Simulation summary

Within r2SCAN+SOC, TaVGa (Imma) is found to have a density of states within about 0.2 eV of the Fermi level of 0.674 states/eV per atom.

Within LDA, TiPtAu (I4mm) is found to have a density of states within about 0.2 eV of the Fermi level of 0.481 states/eV per atom and a mean Fermi velocity of 3.934 10⁵ m/s.

TiPt5P (P4/mmm) (under +0.75% shear between [110] and [001]) was studied in r2SCAN-L, where its density of states within about 0.2 eV of the Fermi level equals 0.624 states/eV per atom, its energy relative to the unstrained cell equals 0.137 meV/atom and its shear stress equals 0.371 GPa.

In3Al2N4As (R3m) (-3% (10-10) biaxial strain, out-of-plane dimension fixed) was studied in r2SCAN, where its density of states within about 0.2 eV of the Fermi level equals 0.048 states/eV per atom, its energy relative to the unstrained cell equals 28.85 meV/atom and its mean in-plane stress, positive in tension equals -10.42 GPa.

SrIrCoB2 (I-4m2) was studied in AM05, where its density of states within about 0.2 eV of the Fermi level equals 0.220 states/eV per atom.

Ga2AlPSb2 (P3m1) (+1% biaxial strain in the (10-10) plane) was studied in r2SCAN, where its density of states within about 0.2 eV of the Fermi level equals 0.027 states/eV per atom, its energy relative to the unstrained cell equals 2.072 meV/atom and its mean in-plane stress, positive in tension equals 1.255 GPa.

Within r2SCAN-L, HfTaCoNi (Amm2) is found to have a density of states within about 0.2 eV of the Fermi level of 0.491 states/eV per atom and a mean Fermi velocity of 3.248 10⁵ m/s.

V2MoPd (P4/nmm) (in the unit cell of V2MoAu) was studied in PBEsol, where its density of states within about 0.2 eV of the Fermi level equals 0.783 states/eV per atom.

Within rev-vdW-DF2, ZrAu5Sb (P4/mmm) is found to have a density of states within about 0.2 eV of the Fermi level of 0.542 states/eV per atom.

Zn7Sb (P-6m2) was studied in LDA (remark: doubtful), where its density of states within about 0.2 eV of the Fermi level equals 0.376 states/eV per atom.

TiTe2 (P63mc) was studied in LDA, where its density of states within about 0.2 eV of the Fermi level equals 0.498 states/eV per atom.

Within LDA, Nb5Ni (Cmmm) (at 5 GPa) is found to have a density of states within about 0.2 eV of the Fermi level of 0.974 states/eV per atom.

Within LDA, LaCuSn3 (I4mm) is found to have a density of states within about 0.2 eV of the Fermi level of 0.462 states/eV per atom.

Within r2SCAN, RuNi2Cu (P-6m2) (uniaxial [1-100] strain of -2.25%, laterally clamped) is found to have a density of states within about 0.2 eV of the Fermi level of 0.978 states/eV per atom, a mean Fermi velocity of 3.479 10⁵ m/s, a Drude plasma energy (mean over directions) of 6.247 eV, a resistivity times mean free path, ρλ (mean over directions) of 6.384 10⁻¹⁶ Ω m², an energy relative to the unstrained cell of 6.711 meV/atom and a uniaxial stress, positive in tension of -8.661 GPa.

Within WC, MgTaRh2 (Fm-3m) is found to have a density of states within about 0.2 eV of the Fermi level of 0.773 states/eV per atom and a mean Fermi velocity of 3.135 10⁵ m/s.

Within LDA+SOC, MnCoNiAl (F-43m) is found to have a density of states within about 0.2 eV of the Fermi level of 0.703 states/eV per atom, a largest spin moment on one atom of 2.977 μB and a largest orbital moment on one atom, in size of 0.039 μB.